Computed values

- InMe3 adsorbed on bare NiSi(010), in the setting Pnma, whose b is the shortest axis, non-dissociative adsorption, θ = 0.89 nm⁻²: r²SCAN+rVV10 (remark: not checked against measurements; partly dissociated, with a bond stretched by over 18%; the thin slab distorts; the surface is metastable, as it has a lower form; at best metastable, as a reacted form is lower in r2SCAN+rVV10) adsorption energy E_ads (negative = exothermic) -1.58 eV
- Rh(111) with adsorbed N2 and no other surface species or termination layer, non-dissociative adsorption, θ = 1.01 nm⁻²: rev-vdW-DF2 (remark: the same calculation in r2SCAN+rVV10 missed its lab check) adsorption energy E_ads (negative = exothermic) -0.64 eV
- Ti(OiPr)4 adsorbed on bare Mo(110), non-dissociative adsorption, θ = 0.65 nm⁻²: rev-vdW-DF2 (remark: the same calculation in r2SCAN+rVV10 missed its lab check) adsorption energy E_ads (negative = exothermic) -3.15 eV
- TiBr4 adsorbed on amorphous SiO2 with 4.1 OH per nm², coverage 0.69 per nm², intact: ωB97M-V//r²SCAN+rVV10 (remark: the same calculation in r2SCAN+rVV10 missed its lab check; one small patch, and a learned potential made the glass; the surface is metastable, as it has a lower form) adsorption energy E_ads (negative = exothermic) -0.77 eV
- Ti(OEt)4 adsorbed on hydroxylated α-Al2O3(0001), with 15.3 bridging OH per nm², non-dissociative adsorption, θ = 0.73 nm⁻²: rev-vdW-DF2//r²SCAN+rVV10 (remark: not checked against measurements; counts from the monomer, though the vapour can be largely dimers) adsorption energy E_ads (negative = exothermic) -1.38 eV
- H2S on the TiN(111) surface passivated by 1 ML of oxygen in the next nitrogen lattice sites, a third of it O-H groups and the rest bare O, non-dissociative adsorption, θ = 1.08 nm⁻²: rev-vdW-DF2 (remark: not checked against measurements; an idealized termination) adsorption energy E_ads (negative = exothermic) -0.47 eV
- GaEt3 adsorbed on Si(100)-(2×1), with one Cl on each dimer atom, non-dissociative adsorption, θ = 0.85 nm⁻²: RPBE-D3//r²SCAN+rVV10 (remark: not checked against measurements; at best metastable, as a reacted form is lower in r2SCAN+rVV10) adsorption energy E_ads (negative = exothermic) -0.46 eV
- vtms adsorbed on Cu(111), vtms: vinyltrimethylsilane, SiC5H12: r²SCAN+rVV10//rev-vdW-DF2 (remark: the same calculation in rev-vdW-DF2 missed its lab check) E_ads (negative if bound) -0.90 eV, formation energy relative to CH4(g), SiH4(g) and H2(g) 2.57 eV
- W(CO)6 adsorbed on hydroxylated wurtzite ZnO(10-10), with 3.0 terminal OH, 3.0 bridging OH and 3.0 H2O per nm², coverage 0.75 per nm², intact: rev-vdW-DF2//r²SCAN+rVV10 (remark: not checked against measurements) adsorption energy E_ads (negative = exothermic) -0.39 eV
- MeOH adsorbed on hydroxylated hexagonal La2O3(0001), with 10.0 OH per nm², non-dissociative adsorption, θ = 0.83 nm⁻²: RPBE-D3//r²SCAN+rVV10 (remark: not checked against measurements; one of several forms of this termination; the surface is metastable, as it has a lower form; a bond of the surface opens) adsorption energy E_ads (negative = exothermic) -0.90 eV
- NH3 adsorbate on γ-phase TiAl(110) with Al termination: RPBE//rev-vdW-DF2 (remark: the same calculation in rev-vdW-DF2 missed its lab check) E_ads (negative if bound) -0.58 eV
- (2,4-dimethylpentadienyl)(ethylcyclopentadienyl)ruthenium adsorbed on Co(0001), with a full layer of H in fcc hollows, non-dissociative adsorption, θ = 1.19 nm⁻²: rev-vdW-DF2 (remark: not checked against measurements) adsorption energy E_ads (negative = exothermic) -0.87 eV
- RhH(PF3)4* on Al/Rh-terminated RhAl(110): rev-vdW-DF2 (remark: this method missed its lab check) E_ads (negative if bound) -0.58 eV, formation energy w.r.t. Rh(s) + HF(g) + PH3(g) + H2(g) -8.07 eV
- MoOBr2 on the Si-terminated (110) surface of Mo3Si: optB88-vdW//rev-vdW-DF2 (remark: the same calculation in rev-vdW-DF2 missed its lab check) E_ads (negative if bound) -4.09 eV, formation energy w.r.t. Mo(s) + HBr(g) + H2O(g) + H2(g) -3.47 eV
- otherwise clean buckled-dimer Ge(100)-p(2×2) slab with adsorbed atomic Br, 0.78 adsorbates per nm²: rev-vdW-DF2//r²SCAN+rVV10 (remark: the same calculation in r2SCAN+rVV10 missed its lab check) adsorption energy E_ads (negative = exothermic) -2.78 eV, E(adsorbate/surface) − E(surface) − ½E(Br2) -1.54 eV
- H2O adsorbed on a-Si2N2O (1.7 NH2 nm⁻², 3.4 OH nm⁻², 3.4 NH nm⁻²), non-dissociative adsorption, θ = 0.85 nm⁻²: r²SCAN+rVV10 (remark: not checked against measurements; one small patch, and a learned potential made the glass; the surface is metastable, as it has a lower form) adsorption energy E_ads (negative = exothermic) -0.89 eV
- H2O on Si-terminated tetragonal MoSi2(112) in the presence of preadsorbed oxygen (12.1 × 10¹⁴ atoms/cm²), 1.24 nm² of surface per periodic cell: rev-vdW-DF2 (remark: this method missed its lab check on clean surfaces; the surface itself rearranges; the layer has a lower arrangement that the search missed; may include a further rebuilding of the surface) E_ads (negative if bound) -1.29 eV, ΔΔE_ads vs. clean surface (positive = weaker binding) -0.85 eV
- surface-bound SiF4 on silicon-terminated C54-TiSi2(111): rev-vdW-DF2 (remark: this method missed its lab check) E_ads (negative if bound) -0.19 eV, formation energy relative to HF(g), SiH4(g) and H2(g) -5.35 eV
- GeH4 adsorbed on fluorinated monoclinic HfO2(-111), with 18.3 F per nm², coverage 0.76 per nm², intact: rev-vdW-DF2//r²SCAN+rVV10 (remark: not checked against measurements; the surface is metastable, as it has a lower form) adsorption energy E_ads (negative = exothermic) -0.22 eV
- AlMe3 adsorbed on fluorinated anatase TiO2(001), with 4.7 terminal F per nm², non-dissociative adsorption, θ = 0.78 nm⁻²: ωB97M-V//r²SCAN+rVV10 (remark: not checked against measurements; the real surface's reconstruction is left out; counts from the monomer, though the vapour can be largely dimers; at best metastable, as a reacted form is lower in r2SCAN+rVV10) adsorption energy E_ads (negative = exothermic) -1.41 eV
- (benzene)(1,3-cyclohexadiene)ruthenium adsorbed on 4H-SiC(0001), with one OH on each top Si atom, non-dissociative adsorption, θ = 1.02 nm⁻²: ωB97M-V//r²SCAN+rVV10 (remark: not checked against measurements; an idealized termination) adsorption energy E_ads (negative = exothermic) -0.72 eV
- W(110) with adsorbed BF3 and no other surface species or termination layer, non-dissociative adsorption, θ = 0.88 nm⁻²: rev-vdW-DF2 (remark: the same calculation in r2SCAN+rVV10 missed its lab check) adsorption energy E_ads (negative = exothermic) -0.64 eV
- TaF5 adsorbed on bare NiAl(110), coverage 1.08 per nm², intact: vdW-DF2 (remark: the same calculation in r2SCAN+rVV10 missed its lab check; counts from the monomer, though the vapour can be largely dimers) adsorption energy E_ads (negative = exothermic) -1.12 eV
- AlH3(N(CH3)3) adsorbed on Al-terminated RuAl(100) precovered with 16.7 O per nm², 1.07 nm² of surface per periodic cell: optB88-vdW//rev-vdW-DF2 (remark: the same calculation in rev-vdW-DF2 missed its lab check on clean surfaces; the surface itself rearranges; the layer rearranges into a lower form than its reference; an adsorbed state may be short-lived; it may split as it lands; the layer has a lower arrangement that the search missed) E_ads (negative if bound) -0.46 eV